DFT results

With DFT (r2SCAN), we obtain for Co68B22C10 glass (remark: a learned potential made the glass) a density of 8.02 g/cm³.
Calculations on Ge30Sb10Se60 glass with r2SCAN+rVV10 (remark: a learned potential made the glass) yield a density of 4.65 g/cm³.
Calculations on Al2O3-SiO2-CaO glass (molar ratio 34.2:38.9:26.8) with r2SCAN+rVV10 (remark: a learned potential made the glass) yield a density of 2.81 g/cm³.
With r2SCAN+rVV10, we obtain for ZrO2-TiO2 glass (34 mol% TiO2, balance ZrO2) (remark: a learned potential made the glass) a density of 4.95 g/cm³.
Calculations on TiO2-Al2O3 glass (molar ratio 82.4:17.6) with r2SCAN+rVV10 (remark: a learned potential made the glass) yield a density of 3.723 g/cm³, a Young's modulus of 136.099 GPa, a mean coordination of the cations of 5.348, a mean bond length of 1.906 Å and a formation energy of -3.264 eV/atom.
Calculations on MgO-SnO2-In2O3-SiO2 glass (molar ratio 33.9:31.6:13:21.5) with r2SCAN+rVV10 (remark: a learned potential made the glass) yield a density of 5.083 g/cm³, a Young's modulus of 113.804 GPa, a mean coordination of the cations of 5.180, a mean bond length of 2.013 Å and a formation energy of -2.309 eV/atom.
Calculations on amorphous Zn78W15In7 oxide with r2SCAN+rVV10 (remark: a learned potential made the glass) yield a density of 6.233 g/cm³, a Young's modulus of 83.585 GPa, a mean coordination of the cations of 4.517, a mean bond length of 1.980 Å and a formation energy of -1.759 eV/atom.
Calculations on amorphous Zn44In30Ga26 oxide with r2SCAN+rVV10 (remark: a learned potential made the glass) yield a density of 6.00 g/cm³.
Calculations on Zn0.54In0.46O1.23 glass with r2SCAN+rVV10 (remark: a learned potential made the glass) yield a density of 6.27 g/cm³.
Calculations on amorphous Al49B39Si12 oxynitride with 35% N with r2SCAN+rVV10 (remark: a learned potential made the glass) yield a density of 2.763 g/cm³, a Young's modulus of 149.351 GPa, a mean coordination of the cations of 3.824, a mean bond length of 1.691 Å and a formation energy of -2.241 eV/atom.
With r2SCAN+rVV10, we obtain for In2O3-MgO-SnO2 glass (molar ratio 53.8:30.8:15.4) (remark: a learned potential made the glass) a density of 6.22 g/cm³.
Calculations on S38Sb33As29 glass with r2SCAN+rVV10 (remark: a learned potential made the glass) yield a density of 4.445 g/cm³, a Young's modulus of 21.932 GPa, a mean coordination of 2.673, a mean bond length of 2.531 Å and a formation energy of -0.060 eV/atom.
With r2SCAN+rVV10, we obtain for Se54Te25Si15Ge6 glass (remark: a learned potential made the glass) a density of 4.25 g/cm³.
With r2SCAN+rVV10, we obtain for amorphous As19Ge6Se75 (remark: a learned potential made the glass) a density of 4.33 g/cm³.
Calculations on Ta2O5-SiO2 glass (molar ratio 43.9:56.1) with r2SCAN+rVV10 (remark: a learned potential made the glass) yield a density of 5.426 g/cm³, a Young's modulus of 77.921 GPa, a mean coordination of the cations of 4.870, a mean bond length of 1.834 Å and a formation energy of -2.990 eV/atom.
Calculations on amorphous Al62Mg23Si15 oxide with r2SCAN+rVV10 (remark: a learned potential made the glass) yield a density of 2.982 g/cm³, a Young's modulus of 133.146 GPa, a mean coordination of the cations of 4.479, a mean bond length of 1.833 Å and a formation energy of -3.133 eV/atom.
With DFT (r2SCAN), we obtain for W64N36 glass (remark: a learned potential made the glass) a density of 15.548 g/cm³, a mean coordination of 9.147, a mean bond length of 2.615 Å and a formation energy of 0.042 eV/atom.
With r2SCAN+rVV10, we obtain for Hf0.57Al0.43O1.34N0.29 glass (remark: a learned potential made the glass) a density of 7.362 g/cm³, a Young's modulus of 157.643 GPa, a mean coordination of the cations of 5.401, a mean bond length of 2.011 Å and a formation energy of -3.130 eV/atom.
With r2SCAN+rVV10, we obtain for Ge43Te38Si19 glass (remark: a learned potential made the glass) a density of 4.95 g/cm³.
With a learned potential, we obtain for Te43As35Ge15Si7 glass a density of 4.950 g/cm³, a number density of 31.727 atoms/nm³ and a mean coordination of 2.847.
With r2SCAN+rVV10, we obtain for amorphous Ge34As33Se33 (remark: a learned potential made the glass) a density of 4.732 g/cm³, a Young's modulus of 31.875 GPa, a mean coordination of 3.033, a mean bond length of 2.453 Å and a formation energy of -0.040 eV/atom.
With DFT (r2SCAN), we obtain for Fe68B25Sc7 glass (remark: a learned potential made the glass) a density of 6.68 g/cm³.
Calculations on Co61B20Ti19 glass with DFT (r2SCAN) (remark: a learned potential made the glass) yield a density of 7.39 g/cm³.
Calculations on amorphous La71Hf20Al9 oxide with r2SCAN+rVV10 (remark: a learned potential made the glass) yield a density of 6.472 g/cm³, a Young's modulus of 86.262 GPa, a mean coordination of the cations of 6.177, a mean bond length of 2.358 Å and a formation energy of -3.677 eV/atom.